Computed values

Task: estimate the DFT-PBEsol result for AlB2-type VB₂ (P6/mmm) (remark: doubtful: it includes the strain energy of another functional's geometry).
Answer: formation energy -0.78 eV/atom
In the lab, VB2 (P6/mmm) shows a formation enthalpy of -203.9 kJ/mol (hexagonal).

Task: estimate the DFT-PBEsol result for Ni₂PAsS₂ (P2₁) (remark: doubtful: it includes the strain energy of another functional's geometry).
Answer: formation energy -0.44 eV/atom

Task: estimate the DFT-PBE result for a sheet of HfSSe (P3m1) (5 layers).
Answer: calculated smallest direct gap 1.426 eV

Task: estimate the LAK result for Sc4AlN5 (Immm).
Answer: hole mass (harmonic mean over directions) 0.402 m_e

Q: What does MACE-MPA-0 (machine-learned potential) give for elpasolite Cs₂AgInCl₆?
A: The highest zone-centre vibration of the computed cell is 266.1 cm⁻¹.

Task: estimate the DFT-PBE result for Co₅Ni₃Ge₅Si₃ (Pm).
Answer: formation energy -0.34 eV/atom

Task: estimate the DFT-PBEsol result for the (100) surface of Ge3C (P-4m2) (5.4 Å film).
Answer: work function 4.82 eV

Task: estimate the DFT-PBEsol result for Hg₃Zn₃Te₄Se₂ (Cm).
Answer: formation energy -0.29 eV/atom

Q: What does PW91 give for a neutral Ge vacancy (site 2 of 3) in SnGe3Si2N8 (Pm) (28-atom cell) (remark: doubtful: the moment doesn't fit the electron count, so bands are partly filled on this k-mesh)?
A: The net spin moment of the cell is 3.501 μB and the largest spin moment on one atom is 0.728 μB.

Q: What does DFT-PBE give for a (110)-oriented film of CuSn₄ (about 8 Å thick)?
A: The calculated band gap is 0.00 eV.

Q: What does DFT-PBEsol give for a neutral Mg vacancy (V_Mg) in MgCdS₂ (P3m1) (36-atom cell)?
A: The net spin moment of the cell is 1.973 μB and the largest spin moment on one atom is 0.341 μB.

Q: What does DFT (LDA) give for EuGe2-type BaSi₂ (112̄0) (4.1 Å film)?
A: The work function is 3.48 eV.

Task: estimate the DFT-r2SCAN result for the (100) surface of Pd2GeSi (Pmn21) (3.5 Å film) (remark: doubtful: it includes the strain energy of another functional's geometry).
Answer: surface energy 1.12 J/m2

Q: What does HSE06@PBE give for BP (P6̄m2)?
A: The calculated widest gap near the Fermi level is 1.060 eV and the calculated gap between filled and empty levels is 1.060 eV.
As measured, BP (zinc blende, F-43m) has a band gap of 2.0 eV.

Q: What does DFT-PBE give for Nb₂C (P3̄m1)?
A: The density of states within about 0.2 eV of the Fermi level is 0.461 states/eV per atom and the mean Fermi velocity is 2.998 10⁵ m/s.

Task: estimate the DFT-PBE result for the (11-20) surface of In2GaN3 (P3m1) (5.1 Å film) (remark: doubtful: it includes the strain energy of another functional's geometry).
Answer: surface energy 1.38 J/m2

Q: What does r2SCAN+D3(BJ)-ATM give for a neutral Cd vacancy in Cd3ZnSSe3 (R3m) (32-atom cell, from the pure elements) (remark: doubtful: it includes the strain energy of another functional's geometry)?
A: The formation energy is 4.12 eV.

Q: What does DFT-PBE give for PdCoOSe (112̄0) (R3m) (9.5 Å film)?
A: The surface energy is 0.31 J/m2.

Task: estimate the DFT-PBE result for face-centered cubic Ag (111) (12.0 Å film).
Answer: mean distance to the nearest neighbour 2.922 Å, distance between the film's outermost nuclei 9.529 Å and shortest distance between two atoms 2.917 Å

Q: What does SevenNet-l3i5 (machine-learned potential) give for TaNbN₂ (Imm2)?
A: The shear modulus (Hill average) is 188.2 GPa, the Young's modulus (Hill average) is 475.2 GPa, the Poisson's ratio (Hill average) is 0.263, the longitudinal speed of sound in a polycrystal is 7.175 km/s, the transverse speed of sound in a polycrystal is 4.071 km/s and the elastic Debye temperature is 605.2 K.

Task: estimate the DFT (LDA) result for a (010)-oriented film of BaSnS₂ (about 12 Å thick).
Answer: electron affinity 2.30 eV

Task: estimate the PET-OMat-S (machine-learned potential) result for Y₂Pd₂Pb (100) (P4/mbm) (11.6 Å film).
Answer: surface energy 0.98 J/m2

Task: estimate the DFT-PBE result for the (11-20) surface of ScAlO3 (R3c) (7.6 Å film).
Answer: ionization energy 6.53 eV

Task: estimate the r2SCANh result for N incorporated on the C sublattice (N_C) (site 3 of 5) in SnSi₄C₅ (R3m) (6.67% N).
Answer: calculated widest gap near the Fermi level 1.253 eV and calculated gap between filled and empty levels 0.000 eV